LaP₂Pt₆Sr (P4̄m2); r2SCAN meta-GGA; ΔE_f -1.05 eV per atom
Br₂Ge₂I₂PdTe₂ (P3̄m1); rev-vdW-DF2; atomic volume 30.4 Å3/atom
BeGd₂O₄ (Pnma); HSE06 hybrid DFT; ΔE_f -3.33 eV per atom
chalcopyrite ZnSnAs2 (I-42d), (100) surface; r²SCAN+rVV10; surface energy γ 0.84 J m-2
La5Ge3 (P63/mcm), (10-10) surface; r²SCAN+rVV10; surface energy γ 1.05 J m-2
Si₃Zr₂ (Pmmn); GGA-PBEsol; calculated bandgap 0.00 eV
MgPt₄Sn₇ (P4̄3m), (211) slab; r2SCAN meta-GGA; surface energy γ 0.89 J m-2
MgMoN2 (P63/mmc), (10-14) surface; r2SCAN meta-GGA; surface energy γ 2.88 J m-2
Ba₃BrNbO₆Sc (P4/nmm); r²SCAN+rVV10; bulk modulus B_0 83 GPa
PbGd8O13 (C2/m); r2SCAN meta-GGA; ΔE_f -3.46 eV per atom
BaH₆KLu (P6̄m2); r²SCAN+rVV10; calculated bandgap 3.30 eV
Au₂N₂Ti₃ (R3̄m); r2SCAN meta-GGA; ΔE_f -1.27 eV per atom
GeSi9 (I-4); HSE06 hybrid DFT; calculated direct gap E_g^dir 1.23 eV; calculated band-gap energy (incl. SOC) 1.09 eV; theoretical density 2.65 g/cm3; signed distance to the hull of all other phases (positive above) 5 meV/atom
HgK₂ (P6₃/mmc); r²SCAN+rVV10; atomic volume 49.8 Å3/atom
O₁₂Pb₃TiZr₂ (P2/c); HSE06 hybrid DFT; calculated bandgap 1.90 eV
Ga₂Ir₃Mn (Immm), (011) slab; r2SCAN meta-GGA; surface energy γ 2.26 J m-2
Mg2Ta2Mo3N8 (Cmcm), (010) surface; r2SCAN meta-GGA (remark: may be polar); surface energy γ 2.57 J m-2
Bi₂CdS₄ (Fd3̄m); r²SCAN+rVV10; ⟨γ⟩_Wulff 0.46 J m-2; ECS flatness 1; elongation of the Wulff polyhedron 1; ECS sphericity 0.96; energy of formation for a particle 5 nanometres in size -0.412 eV per atom
hexagonal B₂Nb; r2SCAN meta-GGA; total magnetic moment per atom 0.00 Bohr magnetons per atom
Co₃GaSb₂Ta₃ (Imm2); r2SCAN meta-GGA; total magnetic moment per atom 0.00 Bohr magnetons per atom
CsSb₂V₂ (C2/m); r²SCAN+rVV10 (remark: the magnetic order is undecided); largest local moment 1.70 μB; volume magnetization μ_0M 0.10 T; magnitude of the spin polarisation of the Fermi-level density of states 6 %
NPdY₂ (Cmcm), (010) slab; DFT-LDA; surface energy γ 1.46 J m-2
O₅TaV (P4/n); r2SCAN meta-GGA; ΔE_f -2.81 eV per atom
Ga2Al5IrO12 (P-1); HSE06 with spin-orbit coupling where it matters, over all directions; electron band mass 0.38 m₀
B₂N₄Sr₃ (Pm3̄m), (110) slab; r²SCAN+rVV10 (remark: may be polar); surface energy γ 1.38 J m-2
Sm₄(HO₂)(SeO₃)₄(OH)₃·4H₂O (P1); HSE06 hybrid DFT (remark: 4f levels left out); calculated direct gap E_g^dir 5.63 eV; calculated band-gap energy (incl. SOC) 5.55 eV
B2 AgMg, (110) slab; r2SCAN meta-GGA; surface energy γ 0.95 J m-2
BaN₂Ti (Cmce), (010) slab; r2SCAN meta-GGA (remark: on (010), next to Ba and N); r2SCAN H₂* dissociation barrier 0.08 eV; E_ads(dissociated H₂, adjacent fragments, r2SCAN) -0.39 eV; E_TS(H₂ dissociation, r²SCAN) -0.04 eV
Fr₂HgO₂ (I4/mmm); r²SCAN+rVV10; atomic volume 29.1 Å3/atom
CoFe₅HfSc₂ (R3̄m); r2SCAN meta-GGA; atomic volume 14.5 Å3/atom
LiP₃SnTh (P3̄m1); r²SCAN+rVV10; total magnetic moment per atom 0.00 Bohr magnetons per atom
B₄ReW (Pmma); r2SCAN meta-GGA; theoretical density 12.33 g/cm3; signed distance to the hull of all other phases (positive above) 3 meV/atom; cohesive energy 7.08 eV per atom; electronic DOS g(E_F) 0.26 per eV per atom